First-principles data

Q: What does HSE06 give for a neutral H interstitial in FeSO4 (Pnma) (48-atom cell)?
A: The calculated gap between filled and empty levels is 0.132 eV, the net spin moment of the cell is 31 μB and the largest spin moment on one atom is 3.572 μB.

Q: What does vdW-DF2 give for orthorhombic AlHg2KS4(100) surface (I222, #23) (12.8 Å thick film) (remark: doubtful: it includes the strain energy of another functional's geometry)?
A: The surface energy is 0.5 J/m2.

Task: estimate the HSE06 result for rhombohedral GaNi2Sc4Zn(10-10) surface (R-3m, #166) (6.6 Å thick film) (remark: doubtful: it includes the strain energy of another functional's geometry).
Answer: surface energy 1.5 J/m2

Q: What does PET-OMat-S (machine-learned potential) give for tetragonal Mo2PtTi3 (P4/mmm, #123) (remark: without LO-TO splitting)?
A: The highest zone-center phonon is 273 cm-1.

Q: What does HSEsol give for Pb substituting for In (14-fold site) in SrSc2In3 (P4/mmm) (1 in 12)?
A: The density of states within about 0.4 eV of the Fermi level is 0.507 states/eV per atom.

Task: estimate the GGA-PBEsol result for cubic Ga12Mn (Im-3, #204).
Answer: density of states within about 0.4 eV of the Fermi level 0.356 states/eV per atom, spin polarisation near the Fermi level 0.84 % and largest spin moment on one atom 0.589 μB

Task: estimate the PET-OMat-S (machine-learned potential) result for a neutral Ta vacancy in TaMoIr2Co4 (Amm2) (32-atom cell, from the pure elements).
Answer: formation energy 4.1 eV

Task: estimate the r²SCAN+D4 result for orthorhombic Ag3Ba4Ga (Pmm2, #25).
Answer: density of states within about 0.4 eV of the Fermi level 0.782 states/eV per atom

Task: estimate the GGA-PBEsol result for orthorhombic Pt5RhTa6 (Immm, #71) (remark: without LO-TO splitting).
Answer: highest zone-center phonon 208 cm-1

Task: estimate the r²SCAN result for orthorhombic Ge6Mo2W (Immm, #71).
Answer: formation energy 0.0 eV/atom

Task: estimate the r²SCAN result for a substitutional Li impurity at the Co site (Li(Co)) in CoO2Pd delafossite (1 out of 7).
Answer: density of states within about 0.4 eV of the Fermi level 0.424 states/eV per atom, spin polarisation near the Fermi level -20.10 % and largest spin moment on one atom 0.088 μB

Task: estimate the HSE06 result for a neutral Ag-site vacancy (V(Ag)) (14-fold site) in tetragonal Ag6BaP2 (P4/mmm, #123) (36 atoms per supercell) (remark: doubtful).
Answer: density of states within about 0.4 eV of the Fermi level 0.196 states/eV per atom

Q: What does N12 give for hexagonal CSi3(11-20) surface (P-6m2, #187) (8.5 Å thick film) (remark: doubtful: the gap is so narrow that the bands may be crossed or inverted)?
A: The calculated smallest direct gap is 0.292 eV.

Task: estimate the HSE06 result for a neutral Sn-site vacancy (V(Sn)) in cubic HfPdRhSn (F-43m, #216) (32-atom supercell, elemental reference states) (remark: doubtful: it includes the strain energy of another functional's geometry).
Answer: formation energy 2.4 eV

Task: estimate the HSE06 result for a substitutional Ti impurity at the Sc site (Ti(Sc)) in rhombohedral Co8ScZr3 (R3m, #160) (1 out of 4).
Answer: substitution energy 0.2 eV

Task: estimate the r²SCAN+D3(BJ) result for neutral Sb on the As site (Sb(As)) (site 3 of 4) in rhombohedral As4BGa4Sb (R3m, #160) (40-atom supercell, elemental reference states).
Answer: formation energy 0.8 eV